First-principles data

| crystal | symmetry | system | functional | result |
|---|---|---|---|---|
| KY2CuS4 | Cmcm | -1% biaxial strain in the (001) plane | DFT-PBEsol | first-shell K bond distance (max.) 3.157 Å; ε⊥ (normal to the (001) plane) 0.651 % |
| ScPb₂BiO₆ | Pmm2, no. 25 | with the lattice vectors of ScPb₂NbO₆ | revTPSS | computed direct band gap 0.222 eV |
| PtNi3GeSi3 | Pm | - | DFT-PBEsol | cell parameter a 5.234 Å; cell parameter along the b axis 3.448 Å; unit-cell parameter c 5.741 Å; density ρ 8.463 g/cm³; average nearest-neighbor distance 2.320 Å; conventional unit cell angle β 90.16 degrees |
| InGaP2 | Cm | - | PET-OMAD-S (machine-learned potential) | V/N 23 Å^3/atom |